r2SCAN+rVV10 predicts that RbHg2Br5 (rubidium mercury bromide) (P21/m, monoclinic) has an energy of formation of -0.92 eV/atom. DFT-r2SCAN predicts that ordered CuAlTe0.5S1.5 (C2, monoclinic) has an energy of formation of -0.79 eV/atom.